formula, case, method, contribution of iridium 5d atomic orbitals to the molecular orbital holding the excess electron in the dissociated anion [%], contribution of carbon 2p atomic orbitals to the molecular orbital holding the excess electron in the dissociated anion [%], contribution of oxygen 2p atomic orbitals to the molecular orbital holding the excess electron in the dissociated anion [%], square root of the mean-square radius of the fragmented anion's excess-electron orbital [angstrom]
gaseous IrCp(CO)(NH3), name: ammine(carbonyl)(cyclopentadienyl)iridium, ωB97M-V//ωB97X-D3(BJ), 52, 37, 7, 1.9